| Crystal | System | Theory | Remark | Energy change on moving the solute from a substitutional site in bulk Cu to the most stable segregation site [eV] |
|---|---|---|---|---|
| solute Si atom at the [001] symmetric tilt CSL boundary Σ17(410) in fcc Cu | areal solute density 1/0.79 nm⁻² | RPBE | the same calculation in r2SCAN missed its lab check | -0.31 |